DFT results

## vacant O site in amorphous In–Ga–Zn oxide (In:Ga:Zn = 2:1:1), N = 171 atoms, sample 5, EF − E_CBM = 0, with respect to ½O2
r2SCAN results
remark: a learned potential made the glass; not checked against measurements
E_f + Em (lowest formation energy, long-range migration barrier), q = +2: 3.18 eV

## amorphous InGaZnO4 of low density (5.24 g/cm³), O atom (bonded to 3 Ga; 3.76 Å from the defect) at an O vacancy holding one H (charge +1; as H on metal; the missing O was bonded to 1 Ga and 2 Zn; nearest metals Ga at 1.6 Å, Zn at 2.0 Å, Zn at 2.1 Å, Zn at 3.4 Å and Ga at 3.6 Å)
LAK on r2SCAN geometries results
remark: such values missed their lab check; a learned potential made the glass
¹⁷O C_Q: 4.07 MHz

## CHCHCCH2O* → CHCHCCHO* + H* on Ru(10-15)
harmonic transition-state theory on r2SCAN+rVV10//rev-vdW-DF2 results
remark: the same calculation in rev-vdW-DF2 missed its lab check on barriers
base-10 logarithm of the forward reaction rate constant in s⁻¹ at 200 °C: 8.1
base-10 logarithm of the forward reaction rate constant in s⁻¹ at 300 °C: 9.1
base-10 logarithm of the forward reaction rate constant in s⁻¹ at 400 °C: 9.8
lg(k_rev/s⁻¹) at 300 °C, site-normalised, unit coverages: 3.2

## monoclinic hafnium oxide, Ti-on-Hf substitution, spin state with total moment 0 μB for defect charge 0 and 1 μB for defect charge -1
HSE06 results
remark: the host also self-traps holes; such energies were too low in their lab check
vertical luminescence energy for valence-band hole capture, initial defect charge -1: 2.73 eV
optical ionization energy (vertical) for hole detrapping from charge 0: 4.78 eV

## adsorbed tungsten cluster of 5 atoms on clean ZrN(100), lowest-energy flat-lying configuration
r2SCAN+rVV10 results
shortest W-W distance in the cluster: 2.45 angstrom
shortest interatomic distance to N in the surface: 2.00 angstrom
overall charge state of the cluster from Bader charge analysis: -0.41 e
Hirshfeld net spin population N↑ − N↓ of the cluster: 2.8 μ_B
cluster–support adhesion energy, E_adh (gas-phase cluster fixed in the adsorbed geometry as reference, positive for binding): 15.52 eV

## [Fe(H2O)6]³⁺ + CH5N ⇌ [Fe(CH5N)(H2O)5]³⁺ + H2O in water, ligand, in any protonation state: methylamine
PBE0-D3(BJ)/SMD//B3LYP-D4 with 12 explicit outer waters results
remark: the same calculation in ωB97M-V/SMD missed its lab check; the method's mean absolute error on like measurements is 2.2 log units
decadic logarithm of the complexation constant at 25 °C: 2.5

## Si (silicon), single vacancy complexed with substitutional As, charge 0, spin 1/2, about Cs symmetry, nucleus: Si with 4 Si at 2.34 to 2.38 Å, 5.91 Å from the atom with the most spin, mean of 2 alike
r2SCAN on HSE06 geometries results
net unpaired spin inside the atomic Voronoi polyhedron: 0.024 electrons

## β-Si3N4(0001) slab terminated by 6.0 NH2 and 6.0 NH per square nanometer of surface, Cl atom (in Cl4Mo; bonded to Mo; one of 4 alike) of the adsorbed product of the step N-H* + MoCl5 → N-MoCl4* + HCl, coverage = 0.67/nm2
HSE06 ΔSCF on r2SCAN+rVV10 geometries results
remark: its lab check passed, but had no case like this; the product may have lower forms
Cl 2p3/2 XPS peak position on a binding-energy scale zeroed at the adsorbate-free surface's vacuum level and calibrated with one measured line: 201.74 eV

## the gas-phase dissociative electron attachment e⁻ + GeClBr3 → GeBr3⁻ + Cl
CCSD(T)//ωB97X-D3(BJ) results
remark: not checked against measurements
thermochemical threshold at 0 K: -0.17 eV

## Mg-doped wurtzite ZnO with Mg on 75% of cation sites, zero stress, one Mg36Zn12O48 special quasirandom structure (SQS)
r2SCAN+rVV10 results
remark: not checked against measurements
open-circuit longitudinal sound velocity along the c axis: 7.49 km/s

## gas-phase fragmentation of the NbO(NH2)2⁻ anion to Nb(NH2)2⁻ and atomic oxygen
ωB97M-V//ωB97X-D3(BJ) results
remark: not checked against measurements
fragmentation energy at 0 K: 7.90 eV

## amorphous In-Ga oxide (In:Ga = 1:2), O atom (bonded to 1 In and 2 Ga at 1.86 to 2.10 Å), defect-free, quenched sample 1
r2SCAN with semicore states results
remark: such values missed their lab check; a learned potential made the glass
¹⁷O C_Q: 6.28 MHz

## the gas-phase dissociative ionization e⁻ + OsOF → OsF⁺ + O + 2 e⁻
ωB97M-V//ωB97X-D3(BJ) results
remark: not checked against measurements
thermochemical threshold at 0 K: 14.81 eV

## (Li, Y)-codoped w-ZnO with Li on 4.17% and Y on 4.17% of cation sites, fully relaxed, single Zn44Li2Y2O48 SQS, single domain
LDA results
remark: not checked against measurements
elastic constant C11: 204 GPa
elastic constant C12: 129 GPa
elastic constant C13: 118 GPa
elastic constant C33: 201 GPa
elastic constant C44: 36 GPa

## gaseous Ge(SH), name: (sulfanyl)germanium
binary-encounter-Bethe (BEB) theory on Hartree-Fock orbitals with an ωB97M-V threshold results
remark: not checked against measurements
total electron impact ionisation cross-section at 50 eV: 8.37 Å²
total electron impact ionisation cross-section at 70 eV: 8.15 Å²
total electron impact ionisation cross-section at 100 eV: 7.40 Å²
total electron impact ionisation cross-section at 200 eV: 5.32 Å²
total electron impact ionisation cross-section at 500 eV: 2.89 Å²
total electron impact ionisation cross-section at 1000 eV: 1.70 Å²

## unsupported (111) nanosheet comprising 3 cationic layers of orthorhombic Pca21-Hf0.5Zr0.5O2, P ∥ c, alternating Hf/Zr planes, 1 × (OH⁻ on the P+ face, H⁺ on the P− face) adsorbed per 45 Å²
r2SCAN+rVV10 results
remark: not checked against measurements
average bond length in cation layer 1 from the positive polar surface: 2.141 angstrom
average bond length in cation layer 2 from the positive polar surface: 2.139 angstrom
average bond length in cation layer 3 from the positive polar surface: 2.120 angstrom

## all-amorphous HfO2-on-InGaZnO4 stack, In atom (bonded to 5 O at 2.09 to 2.21 Å; 2.5 Å from the defect's centre; 3.7 Å into the amorphous InGaZnO4 from the interface) at interstitial H (charge +1; 5.8 Å into the amorphous InGaZnO4 from the interface) in a stack
HSE06 ΔSCF results
remark: atoms' shifts narrowly missed their lab check; one small model of the interface; includes a wider rearrangement of the stack
In 3d chemical shift from the average binding energy in the bulk-like region of the amorphous InGaZnO4 in the absence of the defect: 0.41 eV

## SiOCH model surface of methylated a-SiO2 (2.8 Si-CH3/nm², 1.4 OH/nm²), reaction SiMe3(NHSiMe3) → hmds* + H* (by N-H scission, opening one of the surface's Si-O bonds; SiMe3(NHSiMe3) = hexamethyldisilazane), at a gas pressure of 10 Pa, in a 1.45 nm² simulation cell
transition-state theory on r2SCAN+rVV10 results
remark: this method missed its lab check on sticking probabilities; a higher saddle may lie on the way; one patch of a glass that a learned potential made; the product can fall back, so it assumes a further step that takes 1 s; the saddle may be that of another motion; the slab may have a lower form; with estimated vibrations
log₁₀ of the net reaction rate per surface site (s⁻¹) at 150 °C, side reactions ignored: -29.0
log₁₀ of the net reaction rate per surface site (s⁻¹) at 250 °C, side reactions ignored: -26.5
log₁₀ of the net reaction rate per surface site (s⁻¹) at 350 °C, side reactions ignored: -24.9
log₁₀ of the net reaction rate per surface site (s⁻¹) at 450 °C, side reactions ignored: -23.7

## ZrO2 (polar orthorhombic Pca2₁) doped with Ba on 3.12% of the cation sublattice and charge-balanced by vacancies on 1.56% of O sites, (001) film, in-plane biaxial strain -2%, a single quasi-random Zr31BaO63 configuration
r2SCAN+rVV10 results
mass density: 6.191 g/cc
effective polar-mode frequency: 317 cm^-1

## subsurface interstitial O under the ferromagnetic Ni(111) surface, 2.1 O atoms/nm², most stable site up to 2.15 Å deep
rev-vdW-DF2 results
remark: this method missed its lab check on pure metals
E_abs (O reference: H2O(g) − H2(g), exothermic if < 0): 2.25 eV
ΔE vs. O(ads): 2.35 eV

## SiH2CH3* → SiHCH3* + H* on the Si-terminated tetragonal MoSi2(112) surface
harmonic transition-state theory on optB88-vdW//rev-vdW-DF2 results
remark: the same calculation in rev-vdW-DF2 missed its lab check on barriers; the saddle has no imaginary mode on a rigid slab
base-10 logarithm of the forward reaction rate constant in s⁻¹ at 200 °C: 7.6
base-10 logarithm of the forward reaction rate constant in s⁻¹ at 300 °C: 8.2
base-10 logarithm of the forward reaction rate constant in s⁻¹ at 400 °C: 8.7
lg(k_rev/s⁻¹) at 300 °C, site-normalised, unit coverages: 6.7

## CH3NH2* → CH2NH2* + H* on Mo(110)
RPBE//rev-vdW-DF2 results
activation energy from the adsorbed reactant: 0.91 eV
saddle-point energy with respect to the gaseous reactant: 0.25 eV

## SiF4 on OH-terminated 4H-SiC(0001), all top-layer Si dangling bonds capped by OH, adsorbed as the whole molecule, 1.02 per square nanometre
r2SCAN+rVV10 results
remark: an idealized termination
E_def,surf: 0.02 eV
E(adsorbate in adsorbed geometry) − E(relaxed free adsorbate): 0.01 eV
interaction energy (E_int) of the distorted fragments, adsorbate and surface: -0.36 eV
nonlocal correlation contribution to the adsorption energy (dispersion): -0.18 eV
ΔZPE of adsorption: 0.02 eV
highest-frequency harmonic mode of the adsorbate: 1024 cm^-1

## H_ads on free-standing monolayer puckered SnS
r2SCAN+rVV10 + spin-orbit coupling results
remark: such values missed their lab check
(+1/−1) level relative to the valence band maximum: 0.98 eV
(+1/−1) level's depth below the conduction band minimum: 0.80 eV
(+1/-1) charge transition level relative to the vacuum level: -3.98 eV

## the reaction Nb(CH3)2Cl2* → Nb(CH3)2Cl* + Cl* on Si-terminated NbSi2(10-12)
r2SCAN+rVV10//rev-vdW-DF2 results
remark: the same calculation in rev-vdW-DF2 missed its lab check; the surface itself rearranges; the barrier may be far too high, as the path may not begin at the reactant's lowest pose
activation energy from the adsorbed reactant: 0.79 eV

## silicon oxycarbide (amorphous, 9 at% C, 0 at% H, model formula Si42C10O64), one Kr atom, TS geometry, bottleneck site of one supercell, within a ring formed by 10 Si, 1 C and 9 O atoms, centred 2.31 Å from the closest atom of the undistorted network, shortest contact Kr···O = 2.62 Å
r2SCAN+rVV10 results
remark: the glass is a bond-switching model
largest harmonic wavenumber of the guest species with the host immobilized: 200 cm^-1
harmonic wavenumber ν̃ of the 2nd highest guest mode in a rigid glass matrix: 80 cm^-1

## Si-N bond-breaking reaction in wet etching of silicon nitride by aqueous F⁻ (cluster model SiF3-NH2), 1 M etchant, 3 more waters treated explicitly, associative channel
LC-ωPBE-D3(BJ)/SMD//B3LYP-D4 results
remark: this method missed its lab check; the change with temperature is unreliable; rough, as its top isn't a saddle; ωB97M-V's Si-N barriers are far below those from measured etch rates
log10 of the reaction rate per bond in 1/s from the Eyring equation at 80 °C with 1 M etchant: 4.9

## gas-phase dissociative ionization e⁻ + TaF4(NHMe) → TaF4 + NHMe⁺ (rearranged) + 2 e⁻
PBE0-D3(BJ)//ωB97X-D3(BJ) results
remark: not checked against measurements
thermochemical threshold at 0 K: 10.01 eV

## gaseous COBr2⁻, doublet, anion of: carbonyl bromide
ωB97X-D3(BJ) results
harm. freq. (mode 1/6, ascending): 70 cm^-1
harm. freq. (mode 2/6, ascending): 108 cm^-1
harm. freq. (mode 3/6, ascending): 167 cm^-1
harm. freq. (mode 4/6, ascending): 193 cm^-1
harm. freq. (mode 5/6, ascending): 479 cm^-1
harm. freq. (mode 6/6, ascending): 2039 cm^-1

## gaseous ZrCl(OtBu), name: (tert-butoxo)chlorozirconium
ωB97M-V//ωB97X-D3(BJ) results
remark: not checked against measurements; a ground state's spin is unsure
adiabatic electron affinity EA_ad: 1.15 eV

## the gas-phase reaction [AlH2(OH)]2 → 2 AlH2(OH)
r2SCAN-D4//PBE0-D3(BJ) results
remark: not checked against measurements
enthalpy of dissociation at 298 K: 237.1 kJ mol⁻¹

## non-crystalline In-Zn oxide of metal composition In:Zn = 1:2, O atom (bonded to 4 Zn at 1.91 to 2.13 Å), pristine structure from quench run 2
r2SCAN with semicore states results
remark: such values missed their lab check; a learned potential made the glass
¹⁷O C_Q: 3.24 MHz